{"formula": "Sn4O3S(10-10) surface", "sg": "R3", "xc": "r2SCAN+rVV10", "E_surf [J m-2]": 0.46}
{"formula": "CuYO3", "sg": "Pnma", "xc": "r2SCAN+U", "calculated Kane energy at the minimum direct band gap [eV]": 0.00, "calculated blueshift of the optical absorption onset from the electronic band gap [eV]": 0.25, "double refraction for 589 nm light": 1.098, "refractive index n (λ = 589 nm)": 2.89}
{"formula": "SnY5S4(310) surface", "sg": "I4/m", "xc": "r2SCAN+rVV10", "E_surf [J m-2]": 0.78}
{"formula": "FeIr2", "sg": "Immm", "xc": "r2SCAN meta-GGA", "magnetic moment per atom [Bohr magnetons per atom]": 0.87}
{"formula": "Na3AlF6", "sg": "R3", "expt.": "Na3AlF6 (cryolite, P21/c): refractive index 1.34 (at 589 nm, single value); Na3AlF6 (cryolite, monoclinic, P21/c): size of the birefringence 0.001 (at 589 nm, maximum birefringence)", "xc": "r2SCAN, of the electrons alone, at long wavelengths", "optical birefringence": 0.000, "refractive index (RI)": 1.347}
{"formula": "CoBe2CuO4", "sg": "P-3m1", "case": "temperature: 300, mass of: Co, mass: 27.0", "xc": "Boltzmann equation in r2SCAN+U, with Co's mass set to 27", "relative coherence contribution to the lattice thermal conductivity at 300 K (BTE, r2SCAN+U, mass of one element modified) [%]": 0.17, "relative contribution of four-phonon processes to the scattering of heat-carrying modes at 300 K, from the r²SCAN+U Boltzmann transport equation with the atomic mass of one element modified [%]": 5.3, "phonon mean free path at 50% cumulative lattice thermal conductivity at 300 K (BTE, r2SCAN+U, one element's mass changed) [nm]": 80.5, "lattice thermal conductivity along the a axis at 300 K from the Boltzmann transport equation using r²SCAN+U, with the mass of one element altered [W m-1 K-1]": 161.09, "lattice thermal conductivity along the b axis at 300 K (BTE, r2SCAN+U) with the atomic mass of one element modified [W m-1 K-1]": 161.09, "lattice thermal conductivity along the c axis at 300 K (BTE, r2SCAN+U, one element's mass altered) [W m-1 K-1]": 62.30}
{"formula": "Mg6Se7", "sg": "P-3m1", "xc": "r2SCAN+rVV10", "average volume per atom [Å3/atom]": 21.1}
{"formula": "MgV2Ir3Sb3", "sg": "Imm2", "xc": "r2SCAN meta-GGA", "ΔE_f [eV/atom]": -0.54}